Computed values

Q: What does r²SCAN+rVV10 give for WAg4Te4 (P-1, No. 2)?
A: The volume is 24.0 A^3/atom.

Task: estimate the r²SCAN result for SmLaSiO5 (P-1, No. 2).
Answer: volume 14.0 A^3/atom

Task: estimate the r²SCAN result for SrMgIn2O5 (P-6m2).
Answer: volume 13.0 A^3/atom

Q: What does GGA-PBEsol give for NaSc3Ti5V6N15 (C2)?
A: The volume is 9.4 A^3/atom.